Simulation summary

[HSE06] NbWGeC₃ (space group P3m1): bulk modulus = 221 GPa
[r2SCAN] Al₄P₃As (space group I-42m): hole mass (harmonic mean over directions) = 0.341 m_e
[HSE06] IrIn2 (space group C2/m), +4.5% biaxial strain in the (001) plane: volume = 20.7 Å³ per atom
[PET-OMAD-S (machine-learned potential)] WRu₅ (space group P-62m) (remark: without LO-TO splitting): highest zone-center phonon = 238 cm⁻¹
[r2SCAN+D3(BJ)] InSbSe₃ (space group Cmc2₁), -1.5% uniaxial strain parallel to [100] (remark: without LO-TO splitting): highest zone-center phonon = 229 cm⁻¹
[GAM] SrPdAs (space group P6₃/mmc): density of states within about 0.2 eV of the Fermi level = 0.800 states/eV per atom
[PET-OMat-S (machine-learned potential)] CdIn₂GeN₄ (space group I-42m): volume = 14.8 Å³ per atom
[HSE06] Na2YAgI2Br4 (space group P1): calculated band gap = 4.26 eV
[PBEsol] LaPd2Ga (space group R-3m), on the lattice of LaPd2Sn: resistivity from phonons at 300 K (in the basal plane) = 19.16 μΩ cm, resistivity from phonons at 300 K (along c) = 63.36 μΩ cm, electron-phonon coupling constant λ = 0.558, electrons' mean free path at 300 K = 5.192 nm
[r2SCAN+rVV10] TaIrRhNi (space group Pmmm): volume = 13.8 Å³ per atom
[r2SCAN] CsCN (space group Pmmn): static dielectric constant = 4.9
[LDA] Ga₂SeS (space group P1): formation energy = -0.63 eV per atom